Computed values

Mo(110), with half a layer of O in threefold hollows (2×1), O atom (bonded to C and Al, and to 2 Mo of the surface) of intact adsorbed AlMe2(OiPr), coverage 0.89 per nm² | r²SCAN+rVV10 (remark: at best metastable, as a reacted form is lower) | O–C bond length: 1.49 Å | O–Al bond length: 1.91 Å | shortest O(adsorbate)–Mo(surface) bond length: 2.29 Å | distance from O to the farthest surface Mo atom bonded to it: 2.34 Å | height above the topmost non-hydrogen atom of the adsorbate-free surface: 0.9 Å
clean Ir(111), O atom (in CO; bonded to C; one of 2 alike) of reacted Cr(CO)6 (split into C4CrO4 (on Ir) and 2 × CO (on Ir)), coverage 0.98 per nm² | r²SCAN+rVV10 (remark: other products may be lower) | O–C bond length: 1.15 Å | height above the topmost non-hydrogen atom of the adsorbate-free surface: 3.2 Å
bare (-111) surface of monoclinic ZrO2, O atom (bonded to C, and to Zr of the surface) of intact adsorbed acetic acid, coverage 0.75 per nm² | r²SCAN+rVV10 (remark: at best metastable, as a reacted form is lower) | O–C bond length: 1.34 Å | O–Zr(surf) bond length: 2.09 Å | height above the topmost non-hydrogen atom of the adsorbate-free surface: 0.8 Å
Si(100)-(2×1), with one OH and one H on each dimer, and every OH on the same side of the row, O atom (in C2H4O2; bonded to C, and to Si of the surface) of reacted acetic acid (inserted into a surface Si-Si bond), coverage 0.85 per nm² | r²SCAN+rVV10 (remark: other products may be lower) | O–C bond length: 1.42 Å | O–Si(surf) bond length: 1.66 Å | height above the topmost non-hydrogen atom of the adsorbate-free surface: -0.4 Å
bare, unpassivated NiSi(010) (space group No. 62, Pnma setting, b shortest), O atom (in C4H10AlO; bonded to C and Al, and to Si of the surface) of reacted AlMe2(OiPr) (split into C4H10AlO (on Ni and Si) and CH3 (on Si)), coverage 0.44 per nm² | r²SCAN+rVV10 (remark: the thin slab distorts; the surface is metastable, as it has a lower form; other products may be lower) | O–C bond length: 1.49 Å | O–Al bond length: 1.94 Å | O–Si(surf) bond length: 1.76 Å | height above the topmost non-hydrogen atom of the adsorbate-free surface: 1.6 Å
(111)-oriented TiN with O on every N site of the next growth layer and H attached to one of every three such O atoms, O atom (in C4H8O; bonded to C, and to 3 Ti of the surface) of reacted butanal (turned into C4H9O2 (with OH from the slab, on Ti)), coverage 1.08 per nm² | r²SCAN+rVV10 (remark: an idealized termination; other products may be lower) | O–C bond length: 1.51 Å | shortest O(adsorbate)–Ti(surface) bond length: 2.13 Å | distance from O to the farthest surface Ti atom bonded to it: 2.15 Å | height above the topmost non-hydrogen atom of the adsorbate-free surface: 0.1 Å
clean Cu(111), O atom (bonded to C, and to Cu of the surface; accepting an H bond from O) of intact adsorbed acetylacetone (enol), coverage 1.14 per nm² | r²SCAN+rVV10 | O–C bond length: 1.27 Å | O–Cu(surf) bond length: 2.27 Å | H···A contact length of the accepted hydrogen bond (D = O): 1.57 Å | height above the topmost non-hydrogen atom of the adsorbate-free surface: 2.4 Å
clean W(110), O atom (in C5MoO5; bonded to C; one of 3 alike) of the adsorbed product of the step Mo(CO)6 → Mo(CO)5* + CO*, coverage 0.88 per nm² | r²SCAN+rVV10 (remark: the product may have lower forms) | O–C bond length: 1.14 Å | height above the topmost non-hydrogen atom of the adsorbate-free surface: 4.0 Å